DFT results

- chlorine substituting for oxygen in amorphous indium gallium zinc oxide (In:Ga:Zn = 1:1:2), O site, original bond lengths 1.88 Å (Ga) and 2.02, 2.07, 2.08 Å (Zn): DFT-HSE06 (remark: a learned potential made the glass; not checked against measurements; one site in one model; may include the glass's own relaxation; in a larger cell the conduction band may take its electrons) charge-state transition level (+/-) under the CBM -1.14 eV
- self-trapped holes (a peroxide at charge +2) in amorphous InGaZnO4 of low density (4.75 g/cm³), on atoms within a few Å of an O site at the top of the valence band, originally bonded to Zn at 1.87 Å, In at 2.08 Å, In at 2.10 Å: DFT-r2SCAN (remark: a learned potential made the glass; not checked against measurements, and a related check on crystals missed; one site in one model; the holes would rather be in the valence band) charge-state transition level (2+/0) under the CBM 1.71 eV, charge-state transition level (2+/0) referenced to the VBM -0.11 eV
- nitrogen substituting for oxygen in amorphous indium gallium zinc oxide (In:Ga:Zn = 2:1:1), O site, original bond lengths 1.94 Å (Zn) and 2.12, 2.14, 2.19 Å (In): DD-PBE0 (remark: a learned potential made the glass; not checked against measurements, and a related check on crystals missed; a single hole may be bound too weakly; one site in one model) donor ionization energy (+/0) 0.93 eV, charge-state transition level (0/-) under the CBM 1.57 eV, charge-state transition level (+/0) referenced to the VBM 2.22 eV, acceptor ionization energy (0/-) 1.59 eV
- N on O's site in amorphous Ga2O3, at an O site originally bonded to Ga at 1.83 Å, Ga at 1.90 Å, Ga at 1.93 Å: HSE06 (relaxed in HSE06) (remark: a learned potential made the glass; not checked against measurements, and a related check on crystals missed; one site in one model) donor ionization energy (+/0) 1.75 eV, charge-state transition level (0/-) under the CBM 1.41 eV, charge-state transition level (+/-) referenced to the VBM 1.87 eV, charge-state transition level (+/0) referenced to the VBM 1.70 eV, acceptor ionization energy (0/-) 2.04 eV
- nitrogen substituting for oxygen in amorphous indium zinc oxide with In:Zn = 1:2, site: O, original bond lengths: O–Zn 1.95 and 2.03 Å, O–In 2.12 and 2.51 Å: HSE06 (relaxed in HSE06) (remark: a learned potential made the glass; not checked against measurements, and a related check on crystals missed; the RPA puts such levels lower in energy; one site in one model; includes a lasting rearrangement of the glass) charge-state transition level (+/-) under the CBM 0.51 eV
- oxygen interstitial defect in amorphous In-Ga-Zn oxide of metal composition In:Ga:Zn = 1:4:1, site that forms a peroxide in charge state 0, with one O bonded to Ga at 1.96 Å and In at 2.28 Å and the other to Ga at 1.97 and 2.11 Å: DFT-HSE06 (remark: a learned potential made the glass; not checked against measurements, and a related check on crystals missed; the RPA puts such levels lower in energy; one site in one model) charge-state transition level (0/2-) under the CBM 1.02 eV
- nitrogen substituting for oxygen in amorphous indium zinc oxide with In:Zn = 1:3, O site, original bond lengths 2.02 Å (Zn) and 2.11, 2.11, 2.45 Å (In): DFT-HSE06 (remark: a learned potential made the glass; not checked against measurements, and a related check on crystals missed; the RPA puts such levels lower in energy; one site in one model) charge-state transition level (+/-) under the CBM 0.51 eV
- fluorine substituting for oxygen in amorphous indium gallium oxide with In:Ga = 1:1, in place of an O atom that had two Ga neighbors at 1.84 and 1.86 Å and one In neighbor at 2.08 Å: HSE06 (relaxed in HSE06) (remark: a learned potential made the glass; not checked against measurements; one site in one model; includes a lasting rearrangement of the glass) charge-state transition level (+/-) under the CBM -1.23 eV
- hydrogen interstitial defect in amorphous In-Ga-Zn oxide of metal composition In:Ga:Zn = 4:2:3, avg. over sites: DFT-r2SCAN (remark: a learned potential made the glass; not checked against measurements; the RPA puts such levels lower in energy; some of its traps are shallow in r2SCAN, and may ionise in a larger cell) charge-state transition level (+/-) under the CBM -0.96 eV, Ec − E(+1/-1), both charge states taken after any downhill hop -0.99 eV
- F on O's site in amorphous In-Ga-Zn oxide (In:Ga:Zn = 4:1:1), at an O site originally bonded to Ga at 2.07 Å, In at 2.18 Å, In at 2.19 Å, In at 2.20 Å: DFT-r2SCAN (remark: a learned potential made the glass; not checked against measurements; one site in one model; in a larger cell the conduction band may take its electrons) charge-state transition level (+/-) under the CBM -1.91 eV
- nitrogen substituting for oxygen in amorphous indium gallium zinc oxide (In:Ga:Zn = 2:3:1), in place of an O atom that had two Ga neighbors at 1.84 and 1.87 Å and one In neighbor at 2.07 Å: DFT-r2SCAN (remark: a learned potential made the glass; not checked against measurements, and a related check on crystals missed; the RPA puts such levels lower in energy; one site in one model) charge-state transition level (+/-) under the CBM 1.09 eV
- oxygen interstitial defect in amorphous In-Ga-Zn oxide of metal composition In:Ga:Zn = 3:1:1, avg. over sites: HISS (remark: a learned potential made the glass; not checked against measurements, and a related check on crystals missed) charge-state transition level (0/2-) under the CBM 1.02 eV, charge-state transition level (0/2-) referenced to the VBM 2.10 eV
- oxygen interstitial defect in a-Ga-Zn-O, Ga/Zn = 1/5, site that at defect charge 0 hosts a peroxo group, with two O–Zn bonds of 1.93 and 2.08 Å from one O and two of 1.94 and 1.98 Å from the other: DD-PBE0 (remark: a learned potential made the glass; not checked against measurements, and a related check on crystals missed; one site in one model; includes a lasting rearrangement of the glass) charge-state transition level (0/2-) under the CBM 1.66 eV, charge-state transition level (0/2-) referenced to the VBM 1.92 eV
- fluorine substituting for oxygen in amorphous indium gallium zinc oxide (In:Ga:Zn = 3:2:1), O site with bonds of 1.89 Å to Ga, 1.94 Å to Zn, and 2.18 and 2.49 Å to In before substitution: HISS (remark: a learned potential made the glass; not checked against measurements; one site in one model) charge-state transition level (+/-) under the CBM -0.95 eV
- oxygen vacancy in amorphous Ga–Zn–O (Ga:Zn = 1:2), model 3 (156 atoms/cell): DFT-HSE06 (remark: a learned potential made the glass; not checked against measurements; the RPA puts such levels lower in energy) depth of the thermodynamic transition level ε(+2/0) below the CBM, using the most stable site for each charge 0.30 eV
- oxygen interstitial defect in a-Ga-Zn-O, Ga/Zn = 5/1, at a site where it rests at charge 0 as a peroxide ion, with O bonded to Ga at 1.90 Å, Ga at 2.23 Å, Zn at 2.36 Å, and O bonded to Ga at 1.96 Å, Ga at 2.08 Å: DD-PBE0 (remark: a learned potential made the glass; not checked against measurements, and a related check on crystals missed; one site in one model) charge-state transition level (0/2-) under the CBM 2.38 eV, charge-state transition level (0/2-) referenced to the VBM 2.57 eV